DFT results

hybrid DFT (HSE06) predicts that Mg(Zn) in wurtzite zinc telluride (substitution level 1/18) has a lattice constant a of 4.351 Å, a lattice constant c of 7.149 Å, a mean distance from the doped site to its 4 nearest neighbours of 2.764 Å and a change in volume per atom of 0.881 %. hybrid DFT (HSE06) gives a thin film exposing the (010) face of ZnHg3S4 (about 8 Å thick, orientation given in the ordered crystal's axes, with selenium in place of the outermost sulfur) an ionization energy of 5.99 eV. PET-OMAD-S (machine-learned potential) predicts that the (110) face of tetragonal AlIn4Mg5 (space group P4/mmm, tetragonal) (9.0 Å slab) has a surface energy of 0.62 J/m2. hybrid DFT (HSE06) predicts that the (10-10) face of hexagonal Co5W (space group P-62m, hexagonal) (15.1 Å slab) (remark: doubtful) has a work function of 4.66 eV.